Computed values

At the DFT-r2SCAN level, AlBe<sub>3</sub>AgO<sub>5</sub> (R3m, #160) shows a G of 97 GPa and a modulus of elasticity of 252 GPa.

According to DFT-r2SCAN, the (100) surface of HfTaCo (P4/mbm) (no spin) has a work function φ of 3.90 eV.

At the G0W0 from r²SCAN level, Al<sub>3</sub>CoO<sub>6</sub> (R3, #146) shows a calculated smallest vertical QP gap minus fundamental QP gap (G₀W₀ without e–h interaction) of 0.01 eV.

According to r²SCAN+U with independent particles and r²SCAN+U's gap, at long wavelengths, FeNdBa<sub>2</sub>O<sub>6</sub> (Fm-3m, #225) has an IPA birefringence Δn(0) in the static limit of 0.007 and a long-wavelength refractive index (IPA) of 2.74.

At the DFT-r2SCAN level, Mg<sub>4</sub>As<sub>2</sub>Te(100) (Fd-3m, #227) shows a surface formation energy of 0.68 J/m2.

At the a model fitted to full electron-phonon transport (PBEsol, on bands fitted to HSE06's, with spin-orbit coupling) level, zinc blende silver monoiodide (carriers: holes) shows a maximum p-type power factor (direction-averaged, from a model fitted to full matrix elements) of 12 μW/(cm K²).

At the r²SCAN+U level, CaCo3Ti4O12 (Im-3) (remark: without LO-TO splitting) shows a maximum zone-center phonon frequency (no LO-TO splitting) of 755 cm-1.

At the the Boltzmann equation for a metal (r²SCAN, scaled by Ziman's formula, with PBEsol's spin-orbit correction) level, Ru<sub>3</sub>Ta<sub>5</sub> (Im-3m, #229) (spin-orbit: if heavy) shows a Ziman resistivity ρ<sub>e</sub>-ph at T = 77 K (r²SCAN plus SOC correction, if any) of 6.18 micro-ohm cm.

According to DFT-r2SCAN, AgNbO3 (Pbcm) has a ΔH<sub>f</sub> of -2.08 eV per atom.

According to DFT-r2SCAN, Ta<sub>2</sub>La<sub>2</sub>CaN<sub>6</sub> (I4/mmm, #139) has a ΔH<sub>f</sub> of -1.54 eV per atom.

At the DFT-HSE06 level, CdPrRbSe<sub>3</sub> (Cmcm, #63) shows a frequency of the highest optical mode at Γ calculated with the HSE06 hybrid functional, neglecting LO–TO splitting of 202 cm-1, a maximum IR mode intensity calculated with HSE06 of 386 km/mol per formula unit, a summed intensity of all IR-active modes per unit volume with the HSE06 hybrid functional of 5.32 km/mol per Å³ and a HSE06-calculated ratio of the strongest infrared line's strength to the summed strength of all lines of 37 %.

At the DFT-PBEsol level, CdRu<sub>4</sub>Hf<sub>2</sub>Te (I4<sub>1</sub>/amd, #141) shows a G of 98 GPa and a modulus of elasticity of 256 GPa.

According to DFT-HSE06, CsB3Se5 (P212121) has a calculated bandgap of 2.69 eV.

At the r²SCAN+rVV10 level, InGeAsSe (R3m, #160) shows a compression modulus of 32 GPa.

At the DFT-r2SCAN level, In<sub>14</sub>Ag<sub>3</sub>Rh<sub>12</sub> (P-3m1, #164) shows a ΔH<sub>f</sub> of -0.43 eV per atom.

At the r²SCAN+rVV10 level, Os<sub>3</sub>PaB(111) (Pm-3m, #221) shows a work function φ of 4.82 eV.

According to DFT-r2SCAN, W<sub>2</sub>Si<sub>3</sub>O<sub>12</sub> (R-3c, #167) has a ΔH<sub>f</sub> of -2.63 eV per atom.

At the r²SCAN+rVV10, for its lowest face level, Zr3BeAlC4 (R3m) shows an E<sub>surf</sub> of 1.99 J/m2 and a work function Φ of 3.27 eV.

According to AMSET without the carriers' screening of phonons (r²SCAN's bands fitted to HSE06's, with spin-orbit coupling), ordered Cd<sub>0.5</sub>Zn<sub>0.5</sub>Sb (Pca2<sub>1</sub>, #29) (temperature: 600, bands: hse06, carriers: holes, doping: 19) has a μ<sub>p</sub> at 600 K from AMSET of 111 cm²/(V s), an AMSET hole mobility along the second-best axis at 600 K of 65 cm²/(V s), a polar optical phonon (POP) fraction of intrinsic hole scattering at 600 K of 97 %, a hole POP scattering rate at 600 K (undoped crystal) of 48.9 per ps, an AMSET carrier mobility at a p-type doping level of 10¹⁹ cm⁻³ and T = 600 K of 101 cm²/(V s) and an electrical conductivity σ computed with AMSET for 10¹⁹ cm⁻³ hole doping at 600 K of 162 S/cm.

According to DFT-r2SCAN, TeO<sub>2</sub> (tellurium(IV) oxide) (Pa-3, #205) has a total magnetic moment per atom of 0.00 Bohr magnetons per atom.

At the DFT-r2SCAN level, GaZnAuLi<sub>3</sub>As<sub>3</sub>(310) (C222<sub>1</sub>, #20) shows a surface formation energy of 0.50 J/m2.

According to DFT-HSE06, Sb3Se2 (C2/m) has a calculated bandgap of 0.38 eV.

According to r²SCAN+rVV10, the (11-21) surface of SrI2·6H2O (P321) has a surface formation energy of 0.24 J/m2.

At the strained cells' stresses (r²SCAN+rVV10) level, ordered Sn<sub>0.5</sub>Ge<sub>0.5</sub>Te (R3m, #160) (temperature: 600, bands: hse06, carriers: holes, doping: 19) shows a longitudinal modulus M passed to AMSET of 64 GPa.